{"compound": "H-passivated Si(001)-(2×1)", "system": "reaction Ge2H6(g) + H* → GeH3* + GeH4(g) (exchange with a surface group; the molecule's Ge atom gives one of its own H atoms to the leaving group, and takes the surface's) at a surface Ge atom next to Si, A = 2.36 nm² per surface cell", "method": "RPBE//r²SCAN+rVV10", "remark": "not checked against measurements", "activation barrier from the adsorbed state [eV]": 1.20, "apparent barrier referenced to separated reactants [eV]": 1.58, "reverse activation barrier measured from the adsorbed final state [eV]": 1.49, "ΔE‡_overall, largest rise from any state to a subsequent one, desorption step included [eV]": 1.58}
{"compound": "isolated neutral Cu–Se atom pair", "system": "lowest state found, referenced to the free atoms", "method": "scalar-relativistic LDA", "remark": "not checked against measurements", "E_int at R = 2 Å [eV]": -3.540}
{"compound": "peracetic acid (PAA) oxidation of the Si–Si bond of the Si model cluster Si(SiH3)F2–SiH3 in aqueous solution", "system": "extra explicit H2O: 3, etchant: 1 mol/L, reaction type: multistep oxidation", "method": "ωB97M-V/SMD//B3LYP-D4", "remark": "this method missed its lab check", "Gibbs free energy barrier at 25 °C (largest rise from the reactants or any preceding minimum) [kJ/mol]": 58.2, "log10 of the Eyring rate constant per bond (s⁻¹) at 25 °C and 1 M etchant": 2.6, "log k2 (Eyring, per bond, k2 in M⁻¹ s⁻¹, 25 °C, infinite dilution)": 2.6}
{"compound": "the gas-phase dissociation tBuCl → tBu + Cl", "system": "parent molecule: tert-butyl chloride", "method": "ωB97M-V//ωB97X-D3(BJ)", "remark": "not checked against measurements", "ΔE_diss(0 K) [eV]": 3.61}
{"compound": "freestanding HfO2 membrane with (001) faces and 2 cation layers, derived from the monoclinic P21/c polymorph", "system": "equilibrium in-plane lattice, per-area values based on the as-cut area, adsorbate-free", "method": "r²SCAN+rVV10", "remark": "not checked against measurements; the film left that phase as it relaxed, and what it became depends on the search", "mean bond length of surface oxygen with 2 cation neighbours [angstrom]": 1.95, "mean Bader charge of 2-coordinate oxygen at the surface [e]": -1.22, "mean bond length of surface oxygen with 4 cation neighbours [angstrom]": 2.21, "mean Bader charge of 4-coordinate oxygen at the surface [e]": -1.37}
{"compound": "w-ZnO(10-10) (wurtzite) following HCl adsorption on the clean surface to θ = 3.0 nm⁻²", "system": "surface area of 1.34 nm² per cell", "method": "r²SCAN+rVV10", "remark": "from a provisional projection", "average O-Zn back-bond ICOHP before surface modification (bonds that stay intact, surface O that receives 1 added H) [eV]": -2.56, "final-state average ICOHP of the unbroken back bonds to Zn of surface O atoms having 1 added H neighbours [eV]": -1.63}
{"compound": "the reaction CH2C(O)CHC(C)O* → CH2C(O)CHCO* + C* on Ru(10-11)", "method": "RPBE//rev-vdW-DF2", "activation energy (Ea) relative to the adsorbed reactant state [eV]": 0.99}
{"compound": "4H-SiC", "space_group": "P63mc", "system": "interstitial Ti, 4H polytype, charge +3, spin 1/2, about Cs symmetry, nucleus: Si with 4 C at 1.77 to 2.13 Å and 1 Ti at 2.23 Å, 2.23 Å from the atom with the most spin", "method": "DD-PBE0 on HSE06 geometries", "spin-up minus spin-down electron count in the atom's Voronoi cell [electrons]": 0.040}
{"compound": "Ni adatom on Al/Ni-terminated D513 Ni2Al3(01-11)", "system": "bulk-terminated, minimum-surface-energy termination", "method": "RPBE", "remark": "not checked against measurements; a lower form of the defect may exist; this ideal face wouldn't be stable in equilibrium", "E_f,eff (300 °C, stoichiometric bulk reference) [eV]": 1.12}
{"compound": "(NH2 + H)/AlN(10-10) (one Al-NH2 bond per top Al, one N-H bond per top N)", "system": "surface N atom (bonded to 3 Al, and to Al of the adsorbate; 1.7 Å below the adsorbate-free surface's top heavy atom) beside the adsorbed product of the step N-AlEt2* + NH3 → N-AlEt(NH2)* + C2H6 (earlier: AlEt3 monomer binds at N-H and loses Et as C2H6), adsorbed at an areal density of 1.08/nm²", "method": "r²SCAN+rVV10", "remark": "the product may have lower forms", "d_min(N–Al) [angstrom]": 1.88, "max. N-Al bond distance [angstrom]": 1.90, "N–Al bond length to the adsorbate [angstrom]": 1.93}
{"compound": "surface reaction CH2_ads → CH_ads + H_ads on single-crystal Ir(211)", "method": "optB88-vdW//rev-vdW-DF2", "remark": "the same calculation in rev-vdW-DF2 missed its lab check", "activation energy (Ea) relative to the adsorbed reactant state [eV]": 0.57}
{"compound": "substitutional N on the O site in amorphous Ga-Zn-O (Ga:Zn = 1:5)", "system": "O site originally coordinated by two Ga (1.80, 1.82 Å) and one Zn (1.96 Å), Fermi level at the CBM, referenced to ½N2 and ½O2", "method": "r2SCAN", "remark": "a learned potential made the glass; not checked against measurements, and a related check on crystals missed; a single hole may be bound too weakly; one site in one model", "E_f (q = 0) [eV]": 4.49}
{"compound": "amorphous In-Ga-Zn oxide (In:Ga:Zn = 5:1:6)", "system": "In atom (bonded to 5 O at 2.07 to 2.20 Å), defect-free, quenched sample 2", "method": "LAK on r²SCAN geometries", "remark": "such values missed their lab check, which had only other elements; a learned potential made the glass", "indium-115 quadrupolar coupling C_Q [MHz]": 207}
{"compound": "Σ3 asymmetric tilt grain boundary in face-centred cubic aluminum that joins an (77-5) plane to an (-1 -1 11) plane about the [1-10] tilt axis", "method": "PBEsol + Landauer transport", "remark": "the same calculation in r2SCAN missed its lab check", "areal resistance [fΩ m²]": 0.219, "average reflection probability R for electrons incident from the (77-5) grain [%]": 23.1, "average reflection probability R for electrons incident from the (-1 -1 11) grain [%]": 26.4, "specific Landauer conductance (per unit area) [×10¹⁵ S/m²]": 1.131}
{"compound": "Si(100)-(2×1), with one F on each dimer atom", "system": "etch step (*Si)CF3 + F2(g) → *SiF + CF4(g) (F2 breaking the last C-Si back bond; once the site has reacted with 2 F2; C in place of the reacting Si atom), 1.18 nm² cell", "method": "r²SCAN+rVV10", "remark": "its k-points omit Γ, so the gap may be too wide; may include the relief of strain in an etched pit", "position of the slab's highest occupied electronic level after the step and loss of any gaseous product (vacuum level set to zero) [eV]": -6.84, "position of the slab's lowest empty electronic level after the step and loss of any gaseous product (vacuum level set to zero) [eV]": -5.28}
{"compound": "surface reaction BBB_ads → B2_ads + B_ads on single-crystal Rh(111)", "method": "harmonic transition-state theory on optB88-vdW//rev-vdW-DF2", "remark": "the same calculation in rev-vdW-DF2 missed its lab check on barriers", "decadic logarithm of the forward rate coefficient in s⁻¹ at 200 °C": 6.8, "decadic logarithm of the forward rate coefficient in s⁻¹ at 300 °C": 7.9, "decadic logarithm of the forward rate coefficient in s⁻¹ at 400 °C": 8.6, "log10(k_rev/s⁻¹) at 300 °C, per site at unit coverages": 8.3}